Calculated properties

crystal  space group  system  method  remark  result
a-InGaZnO4 surface at a coverage of 6.9 OH/nm²  -  band of the bend of OH bonded to Ga and In (the 4th highest in wavenumber of 4 such; one mode per cell) at the reacting site before the step O-H* + WF6 → O-WF5* + HF, 1.2 nm² supercell  PBEsol  not checked against measurements; one small patch, and a learned potential made the glass; less sure, as it couples to atoms that were held  infrared band strength per cell for out-of-plane polarisation 17 km/mol
zinc blende ZnSe  -  H interstitial, charge +1, atom: Zn with 3 Se at 2.37 Å, 2.1 Å from the defect  PBEsol ΔSCF on r2SCAN geometries  such values missed their lab check, which had only other elements  change in zinc 2p binding energy from its perfect-crystal value 0.88 eV
isolated Nb adatom on Ru(10-10)  -  -  PBEsol  -  adatom–Ru bond length (shortest) at the lowest-barrier diffusion transition state 2.28 Å; transition-state height above the clean surface's topmost atom, for the lowest-barrier hop 1.42 Å; Bader charge at the saddle point of the lowest-barrier hop 0.85 e; size of the adatom's Hirshfeld spin moment at the activated state of the easiest hop 0.00 Bohr magnetons
4H-silicon carbide  -  complex of a Ge atom occupying a Si lattice site and an Al atom occupying a Si lattice site, 4H polytype, charge 0, spin 1/2, on the hexagonal site of Si and the hexagonal site of Si, about C1 symmetry, nucleus: C with 3 Si at 1.88 Å and 1 Ge at 1.98 Å, 6.3 Å from the atom with the most spin  HSE06  probably depends on the cell's size  carbon-13 contact hyperfine coupling 6.44 MHz; ¹³C anisotropic hyperfine parameter b (A∥ = a + 2b) 9.25 MHz; Voronoi spin population of the atom 0.084 electrons; local s-channel spin population (PAW-sphere projection) 0.003 electrons; p contribution to the site's PAW-sphere spin magnetisation 0.051 electrons
CH3O adsorbed on CO-precovered Mo(110) with 12.5 CO per nm²  -  1.12 nm² surface supercell  rev-vdW-DF2  -  d(O_ads–Mo_surf), shortest 2.12 Å; intra-adsorbate C–H bond length 1.09 Å; intra-adsorbate C–O bond length 1.48 Å
CH3CH(CH3)NCHCH3 surface species on NiSi(010) with Ni and Si in the outermost layer (axis lengths b < a < c)  -  -  detailed balance with unit sticking on optB88-vdW//rev-vdW-DF2  the same calculation in rev-vdW-DF2 missed its lab check on binding energies  log10 of the desorption rate constant in s⁻¹ at 200 °C -3.9; log10 of the desorption rate constant in s⁻¹ at 300 °C 0.0; log10 of the desorption rate constant in s⁻¹ at 400 °C 2.8
amorphous-phase Ga2O3  -  Ga atom (bonded to 4 O; 3.70 Å from the defect) at an O vacancy holding one H (charge +1; as H on metal; the missing O was bonded to 3 Ga; nearest metals Ga at 1.8 Å, Ga at 2.2 Å, Ga at 2.3 Å, Ga at 3.1 Å and Ga at 3.6 Å)  HSE06 on r2SCAN geometries  such values missed their lab check; a learned potential made the glass; the sign means little, as η is near 1  C_Q (e²qQ/h) of ⁷¹Ga -13.5 MHz
clean (101) face of TiO2 in the anatase structure  -  surface O atom (bonded to 3 Ti, and to Si of the adsorbate; 0.3 Å below the adsorbate-free surface's top heavy atom) beside intact adsorbed SiF4, areal coverage of 0.86 per square nanometer  r2SCAN+rVV10  at best metastable, as a reacted form is lower  minimum bond distance r_min(O–Ti) 2.11 Å; maximum bond distance r_max(O–Ti) 2.21 Å; length of the O-Si bond to the adsorbed species 1.73 Å
wurtzite beryllium oxide  P6_3mc, no. 186  Ag interstitial, chemical potentials referenced to the elemental phases  HSE06  a lower state may be missing; not checked against measurements  formation energy for EF in the middle of the band gap 10.93 eV; most stable charge state with the Fermi level at midgap 1 e; formation energy in the +3 charge state with the Fermi level at the valence band maximum 4.56 eV; formation energy in the +2 charge state with the Fermi level at the valence band maximum 4.65 eV; formation energy in the +1 charge state with the Fermi level at the valence band maximum 6.14 eV
titanium substituting for aluminum at the Σ7 (321)[-111] symmetric tilt grain boundary in CsCl-type NiAl  -  Al substitutional site, 3.6 Å off the boundary plane, 1 solute/0.92 nm²  r²SCAN  not checked against measurements  energy of the segregated solute minus that of the solute on a substitutional site in bulk NiAl -0.04 eV
fluorinated monoclinic HfO2(-111), with 18.3 F per nm²  -  ligand transfer F* + In(CH3)3 → CH3* + InF(CH3)2, which hands CH3 to a top Hf atom (originally bonded to 5 F and 3 O), 1.31 nm² cell  HSE06-D3(BJ)//r2SCAN+rVV10  not checked against measurements; the starting site has a lower form; the surface is metastable, as it has a lower form  energy of the most stable bound state found, relative to the separated reactants -1.60 eV; ΔE_rxn from the most strongly bound state found to the separated products 2.59 eV
ferroelectric strontium bismuth tantalate  -  Ir atom occupying a Bi lattice site, chemical potentials referenced to the elemental phases  r2SCAN with HSE06 band edges  not checked against measurements  formation energy for EF in the middle of the band gap 3.53 eV; most stable charge state with the Fermi level at midgap 1 e
pristine (0001) facet of Re  -  ordered monolayer of the carboxylic acid C9H18O2 (R-COOH → RCOO* + ½ H2, R = octyl), 4.36 molecules/nm², 2 per cell  optB88-vdW on rev-vdW-DF2 geometries  not checked against measurements; noisy by about 0.05 eV  surface work function prior to functionalisation 5.26 eV
otherwise H-covered Si(001)-2×1, with its top layer of Ge  -  reaction B(C2H5)2* → BH(C2H5)* + C2H4(g) (β-hydride elimination; the group's β H atom goes to the B atom that bore the alkyl) at the two atoms of one dimer (Ge-B(C2H5)2 and Ge-H), 2.36 nm² surface cell  r2SCAN+rVV10  its k-points omit Γ, so the gap may be too wide  E_HOMO − E_vac of the slab before the reaction step -5.10 eV; position of the initial slab's lowest empty electronic state relative to E_vac -3.09 eV; energy of the slab's highest occupied state with respect to vacuum after reaction and desorption of any gaseous byproduct -5.18 eV; lowest unoccupied orbital energy of the slab on the vacuum scale after the step, once any gaseous product has left -3.18 eV
oxygen vacancy in amorphous Al–Sn–Zn–O (Al:Sn:Zn = 1:2:4)  -  average over sites  HSE06 + transition-state theory with r2SCAN prefactors  a learned potential made the glass; not checked against measurements; in r2SCAN it would probably ionise first at most sites; a larger cell would probably lower r2SCAN's barrier at some sites  log10(k/s⁻¹) for the lowest-barrier vacancy jump at 100 °C, q = 0 -6.2; log10(k/s⁻¹) for the lowest-barrier vacancy jump at 250 °C, q = 0 -0.5; log10(k/s⁻¹) for the lowest-barrier vacancy jump at 400 °C, q = 0 2.6
IrCl(CO)3 on Si-terminated IrSi(011) (cell axes b < a < c) pre-covered with 10.2 H/nm²  -  1.57 nm² surface supercell  rev-vdW-DF2  this method missed its lab check on clean surfaces; the layer rearranges into a higher form than its reference, and a lower one may exist  binding energy to the surface (negative if bound) -2.14 eV
2H-aluminum nitride  -  O interstitial, M_tot = 1 μ_B at q = +1, M_tot = 0 μ_B at q = 0  r²SCAN  the same atoms are lower as another defect; such values missed their lab check  effective mode energy in charge state +1, one-dimensional +1/0 configuration coordinate 38 meV; structural relaxation energy of the q = 0 state from the atomic positions of the q = +1 state 1.28 eV; Huang–Rhys factor on the q = 0 potential energy surface, starting from the q = +1 structure 23; effective mode energy in charge state 0, one-dimensional +1/0 configuration coordinate 50 meV; PL band width W(0 K) for electron capture by the +1 state 0.46 eV
tungsten carbide  P-6m2, no. 187  P trapped at a vacancy of C, P with 6 W and 8 C neighbors  r²SCAN  rough, from a coarse k-mesh  Ω_rel 8.3 Å^3
β-Si3N4(0001) with 6.0 NH2 and 6.0 NH per nm²  -  band of the rock of CH3 bonded to N (the 3rd highest in wavenumber of 3 such; 4 modes per cell) at the reacting site before the step N-Hf(NH2)(NMe2)2* + NH3 → N-Hf(NH2)2(NMe2)* + HNMe2 (earlier: Hf(NMe2)4 binds at N-H and loses NMe2 as HNMe2, then NH3 replaces the grafted group's NMe2 with NH2, releasing HNMe2), 1.5 nm² cell  PBEsol  such values missed their lab check in r2SCAN+rVV10  ω_harm (intensity-weighted mean) 1035 1/cm
ditantalum nitride  P-31m, no. 162  S interstitial, another low-energy site, S coordinated by 6 Ta and 1 N, host N displaced off its lattice sites, 2.07 Å from the nearest ideal Ta site  r2SCAN+rVV10 on rescaled r2SCAN geometries  not checked against measurements; the lowest interstitial has a host atom off its site, which may take a high barrier to reach  energy relative to the most stable r2SCAN site (S with 6 Ta and 1 N neighbors, host N displaced off the lattice sites) excluding zero-point energy 0.05 eV
gaseous SnMe2(NH2)2  -  name: diamidodimethyltin  binary-encounter-Bethe (BEB) theory on G0W0 levels//ωB97X-D3(BJ)  this method missed its lab check  total electron ionization (EI) cross-section maximum 16.4 Å²
WSi2  I4/mmm  Fe on Si's site  r²SCAN  not checked against measurements; may not be converged with the cell's size  heat of solution of iron (references: bulk Fe and bulk Si) 1.60 eV
Se vacancy with added NH near the interface of amorphous HfO2 on monolayer WSe2  -  d = 1.6 Å from interface 1 into ML WSe2  HSE06+D3(BJ)  one site in one model; not checked against measurements  Eb (positive if bound) relative to an isolated NH radical at fixed charge 0 6.72 eV; Eb (positive if bound) relative to an isolated NH radical at fixed charge -1 5.92 eV; binding energy (positive if bound) relative to a free NH radical (Fermi level at the VBM of monolayer WSe2) 6.72 eV; binding energy (positive if bound) relative to a free NH radical (Fermi level at mid-gap of monolayer WSe2) 6.72 eV
amorphous In-Ga-Zn-O (In:Ga:Zn = 1:4:1)  -  Ga atom (bonded to 4 O; 4.00 Å from the defect) at an O vacancy (charge +2; the missing O was bonded to 3 Ga; nearest metals Ga at 1.7 Å, Ga at 2.3 Å, Ga at 2.3 Å, Ga at 3.4 Å and Ga at 3.6 Å)  r²SCAN  such values missed their lab check; a learned potential made the glass  C_Q (e²qQ/h) of ⁷¹Ga 12.7 MHz; asymmetry parameter η of the electric field gradient tensor 0.80